compound; symmetry; theory; remark; density [g/cm³]; expt.
BaTiS3; Cmc21; r²SCAN; elastically unstable; 3.99; -
Ti3MnNi2Ga3; P-62m; r²SCAN; -; 7.05; -
CdHgS₂; #11; r2SCAN+rVV10; elastically unstable; 6.46; -
Li₂N₂U; #164; r²SCAN; -; 7.92; -
MoO₈SiY₂; #82; r²SCAN; elastically unstable; 5.12; -
Al₂BiCa₈; #71; r²SCAN; -; 2.74; -
CuMnPtZn; #216; r²SCAN; -; 11.4; -
Mg₄PdPt₃; #166; r²SCAN; elastically unstable; 10.6; -
IrMg₆RhSr₂; #225; r²SCAN; -; 3.97; -
PdSe₈V₄; #216; r²SCAN; elastically unstable; 5.78; -
AlMoO₈Sr₄; #65; r2SCAN+U; -; 5.34; -
AgAu₄Ba₂Sb₃; #115; r2SCAN+rVV10; -; 9.98; -
Tl₂Co(SO₄)₂·6H₂O Tutton salt; -; r2SCAN+U; -; 3.78; -
Bi₃OSr₅; #140; r2SCAN+rVV10; -; 6.03; -
CrF₆Sr₂; #136; r2SCAN+U; -; 3.73; -
tetragonal ruthenium sesquisilicide; -; r²SCAN; -; 6.92; density 6.93 g/cm³ (tetragonal, X-ray density)
AlCuF₅; #71; r²SCAN; -; 3.88; -
AgF₅Hf; #71; r²SCAN; -; 5.11; -
AlPd₄Zn₃; #139; r²SCAN; -; 9.63; -
MoRh₄V₃; #51; r²SCAN; -; 9.95; -
CeMn₂Si₂; #139; r²SCAN; -; 5.71; -
Ba₂Cu₂IrO₆; #166; r²SCAN; -; 7.34; -
Sr2Rh2O7; Fd-3m; r²SCAN; -; 5.76; -
CuO₆RhTe; #163; r²SCAN; -; 6.63; -